According to ωB97M-V/SMD//B3LYP-D4, the first intermediate in the aqueous cleavage of the Si-N bond of SiF2-NH in the ring SiF2NH(SiH2NH) (a cluster model of silicon nitride) by F⁻ (3 further explicit waters, etchant at 1 mol/L, associative path; at this point: adduct) has a Si-N Wiberg bond order (bond to the leaving group) of 0.57, an intrinsic atomic orbital charge on the central Si of 1.92 e and an intrinsic atomic orbital charge on the leaving N of -1.19 e.

According to r²SCAN+rVV10//rev-vdW-DF2, the reaction RuF5* → RuF4* + F* on Ru(0001) precovered with 4.9 C2H5 per nm² (1.02 nm² cell) (remark: the same calculation in rev-vdW-DF2 missed its lab check on clean surfaces' barriers; the layer rearranges into a higher form than its reference, and a lower one may exist; the layer has a lower arrangement that the search missed; the search may have missed a lower arrangement of the layer; further bonds break past the saddle) has an activation barrier from the adsorbed reactant of 0.42 eV.